DFT results

wurtsalt N₂ZnZr (P3m1, no. 156) | r2SCAN | mean electron effective mass: 1.40 electron masses
SiTe₃Ti (R3̄, no. 148) | r2SCAN+rVV10 | mean electron effective mass: 3.10 electron masses
Ag₃Cd₂O₆Ru (C2/m, no. 12) | r2SCAN | mean electron effective mass: 1.60 electron masses
PdSSi (Pca2₁, no. 29) | r2SCAN | mean electron effective mass: 0.21 electron masses
Ac₂Cs₃Se₆Tb (C2/m, no. 12) | r2SCAN+rVV10 | mean electron effective mass: 0.52 electron masses
FeFrTe₂ (Immm, no. 71) | r2SCAN+rVV10 | mean electron effective mass: 2.10 electron masses
AsCs₄H (C2/c, no. 15) | r2SCAN+rVV10 | mean electron effective mass: 0.45 electron masses
cubic Zn-Cl boracite (B₇ClO₁₃Zn₃) | r2SCAN | mean electron effective mass: 0.60 electron masses
CsMgPbRb (Ama2, no. 40) | r2SCAN | mean electron effective mass: 0.14 electron masses
Li2Cd(CO3)2 (R-3) | r2SCAN+rVV10 | mean electron effective mass: 0.64 electron masses
Li2CuAsO4 (Pmn21) | r2SCAN | mean electron effective mass: 0.53 electron masses
MnO₇P₂Zn (P2₁/c, no. 14) | r2SCAN+U | mean electron effective mass: 0.49 electron masses
Ag₂F₈Pt (C2/m, no. 12) | r2SCAN | mean electron effective mass: 5.50 electron masses
Li2H2Te (Immm) | r2SCAN | mean electron effective mass: 0.38 electron masses
Mn₅O₈ (C2/m, no. 12) | r2SCAN+U | mean electron effective mass: 3.40 electron masses
C8H19ClGaN (P-1) | r2SCAN+rVV10 | mean electron effective mass: 1.30 electron masses
Na4PdU3N8 (C2/m) | r2SCAN | mean electron effective mass: 5.50 electron masses
Cl₈CsHg₂Mn (P1̄, no. 2) | r2SCAN+U+rVV10 | mean electron effective mass: 6.60 electron masses
ClF₂Rb₃ (Immm, no. 71) | r2SCAN+rVV10 | mean electron effective mass: 0.49 electron masses
Br₄Cl₂Cs₂Ti (C2/m, no. 12) | r2SCAN+rVV10 | mean electron effective mass: 4.50 electron masses
FrRb3S2 (P-4m2) | r2SCAN+rVV10 | mean electron effective mass: 0.34 electron masses
CsDyMnCl6 (P312) | r2SCAN+U+rVV10 | mean electron effective mass: 5.90 electron masses
CeLaLi₂O₂Se₂ (P4mm, no. 99) | r2SCAN | mean electron effective mass: 6.70 electron masses
Cs₂Np₂PbSe₆ (C2/m, no. 12) | r2SCAN+rVV10 | mean electron effective mass: 30.00 electron masses
SrZr(BO3)2 (R-3) | r2SCAN | mean electron effective mass: 2.40 electron masses
C₄H₁₀O (P1, no. 1) | r2SCAN+rVV10 | mean electron effective mass: 2.30 electron masses
O₇Pr₃Sb (Cmcm, no. 63) | r2SCAN | mean electron effective mass: 0.57 electron masses
Cs2LiGaAs2 (Ibam) | r2SCAN+rVV10 | mean electron effective mass: 0.62 electron masses
double perovskite BiLuO₆Sr₂ | r2SCAN | mean electron effective mass: 0.55 electron masses
Nb₂O₈Rb₃Tm (P3̄m1, no. 164) | r2SCAN | mean electron effective mass: 1.10 electron masses
O₄SnV (Cmmm, no. 65) | r2SCAN+U | mean electron effective mass: 2.70 electron masses
CdCl₆Na₂Pd (P1, no. 1) | r2SCAN+rVV10 | mean electron effective mass: 4.50 electron masses